Simulation summary

* a-Al$_{0.67}$Hf$_{0.17}$La$_{0.16}$O$_x$N$_y$ (N/(N+O) = 0.42): r²SCAN+rVV10 (remark: a learned potential made the glass; this method failed its lab check; its conductivities tend to be low) Allen-Feldman thermal conductivity at 300 K 0.844 W/(m K), thermal diffusivity at 300 K 0.374 mm²/s
* a-H$_{46}$Si$_{30}$N$_{14}$O$_{10}$ (ρ = 1.978 g/cm³): r²SCAN+rVV10 (remark: a learned potential made the glass; this method failed its lab check; its conductivities tend to be low) Allen-Feldman thermal conductivity at 300 K 0.550 W/(m K), thermal diffusivity at 300 K 0.298 mm²/s
* a-Se$_{50}$Te$_{32}$Ge$_{18}$: r²SCAN+rVV10 (remark: a learned potential made the glass; this method failed its lab check; its conductivities tend to be low) Allen-Feldman thermal conductivity at 300 K 0.125 W/(m K), thermal diffusivity at 300 K 0.103 mm²/s
* a-Ti$_{0.92}$Hf$_{0.08}$O$_2$: r²SCAN+rVV10 (remark: a learned potential made the glass; this method failed its lab check; its conductivities tend to be low) Allen-Feldman thermal conductivity at 300 K 1.16 W/(m K), thermal diffusivity at 300 K 0.439 mm²/s
* a-Si$_{0.92}$Ca$_{0.08}$O$_x$N$_y$ (N/(N+O) = 0.76): r²SCAN+rVV10 (remark: a learned potential made the glass; this method failed its lab check; its conductivities tend to be low) Allen-Feldman thermal conductivity at 300 K 1.22 W/(m K), thermal diffusivity at 300 K 0.595 mm²/s
* a-In$_{0.43}$Zn$_{0.39}$Sn$_{0.18}$O$_{1.395}$: r²SCAN+rVV10 (remark: a learned potential made the glass; this method failed its lab check; its conductivities tend to be low) Allen-Feldman thermal conductivity at 300 K 0.776 W/(m K), thermal diffusivity at 300 K 0.303 mm²/s
* amorphous Al68P14Si11B7 oxide: r²SCAN+rVV10 (remark: a learned potential made the glass; this method failed its lab check; its conductivities tend to be low) Allen-Feldman thermal conductivity at 300 K 1.07 W/(m K), thermal diffusivity at 300 K 0.500 mm²/s
* a-Si$_{0.35}$C$_{0.65}$ (ρ = 2.462 g/cm³): r²SCAN+rVV10 (remark: a learned potential made the glass; this method failed its lab check; its conductivities tend to be low) Allen-Feldman thermal conductivity at 300 K 1.04 W/(m K), thermal diffusivity at 300 K 0.545 mm²/s
* a-Se$_{68}$S$_{27}$P$_5$: r²SCAN+rVV10 (remark: a learned potential made the glass; this method failed its lab check; its conductivities tend to be low) Allen-Feldman thermal conductivity at 300 K 0.120 W/(m K), thermal diffusivity at 300 K 0.0950 mm²/s
* a-Te$_{63}$In$_{20}$Ge$_{17}$: r²SCAN+rVV10 (remark: a learned potential made the glass; this method failed its lab check; its conductivities tend to be low) Allen-Feldman thermal conductivity at 300 K 0.138 W/(m K), thermal diffusivity at 300 K 0.116 mm²/s
* amorphous La53Ta27Al15Hf5 oxide: r²SCAN+rVV10 (remark: a learned potential made the glass; this method failed its lab check; its conductivities tend to be low) Allen-Feldman thermal conductivity at 300 K 0.695 W/(m K), thermal diffusivity at 300 K 0.320 mm²/s
* a-B$_{0.25}$C$_{0.75}$ (ρ = 3.028 g/cm³): r²SCAN+rVV10 (remark: a learned potential made the glass; the glass is under strong stress; this method failed its lab check; its conductivities tend to be low) Allen-Feldman thermal conductivity at 300 K 2.13 W/(m K), thermal diffusivity at 300 K 0.920 mm²/s
* a-Ta$_2$O$_5$-SiO$_2$-TiO$_2$ (33.3 mol% Ta$_2$O$_5$ and 9.3 mol% TiO$_2$, balance SiO$_2$): r²SCAN+rVV10 (remark: a learned potential made the glass; this method failed its lab check; its conductivities tend to be low) Allen-Feldman thermal conductivity at 300 K 0.652 W/(m K), thermal diffusivity at 300 K 0.327 mm²/s
* a-In$_2$O$_3$-GeO$_2$-SiO$_2$-ZnO (29.5 mol% GeO$_2$, 18.8 mol% SiO$_2$ and 17.4 mol% ZnO, balance In$_2$O$_3$): r²SCAN+rVV10 (remark: a learned potential made the glass; this method failed its lab check; its conductivities tend to be low) Allen-Feldman thermal conductivity at 300 K 0.644 W/(m K), thermal diffusivity at 300 K 0.273 mm²/s
* a-Si$_{0.67}$Ca$_{0.33}$O$_x$N$_y$ (N/(N+O) = 0.18): r²SCAN+rVV10 (remark: a learned potential made the glass; this method failed its lab check; its conductivities tend to be low) Allen-Feldman thermal conductivity at 300 K 0.877 W/(m K), thermal diffusivity at 300 K 0.442 mm²/s
* a-HfO$_2$-La$_2$O$_3$-SiO$_2$ (21.2 mol% La$_2$O$_3$ and 10.9 mol% SiO$_2$, balance HfO$_2$): r²SCAN+rVV10 (remark: a learned potential made the glass; this method failed its lab check; its conductivities tend to be low) Allen-Feldman thermal conductivity at 300 K 0.745 W/(m K), thermal diffusivity at 300 K 0.321 mm²/s